AlVO4 [#63], temperature: 300 | Boltzmann equation in PET-OMAD, on a structure that the potential relaxed and DFT didn't | MLIP-BTE fraction of phonon thermal conductivity arising from intermode tunneling at 300 K: 1.70 % | fractional four-phonon scattering rate Γ_4/Γ_tot of heat-carrying phonons at 300 K from the Boltzmann transport equation (BTE) using an ML interatomic potential: 4.0 % | Λ_50 at 300 K (phonon BTE, MLIP): 45.5 nm | lattice contribution to the a-axis thermal conductivity at 300 K (MLFF + BTE): 23.89 W/(m K) | κ_L along b at 300 K (BTE, MLIP): 21.63 W/(m K) | c-axis lattice thermal conductivity at 300 K from the Boltzmann transport equation with a machine-learned potential: 19.66 W/(m K)
TiGeO4 [#109], temperature: 300 | Boltzmann equation in PET-MAD, on a structure that the potential relaxed and DFT didn't | MLIP-BTE fraction of phonon thermal conductivity arising from intermode tunneling at 300 K: 10.92 % | fractional four-phonon scattering rate Γ_4/Γ_tot of heat-carrying phonons at 300 K from the Boltzmann transport equation (BTE) using an ML interatomic potential: 10.4 % | Λ_50 at 300 K (phonon BTE, MLIP): 16.4 nm | lattice contribution to the a-axis thermal conductivity at 300 K (MLFF + BTE): 8.06 W/(m K) | κ_L along b at 300 K (BTE, MLIP): 8.06 W/(m K) | c-axis lattice thermal conductivity at 300 K from the Boltzmann transport equation with a machine-learned potential: 10.64 W/(m K)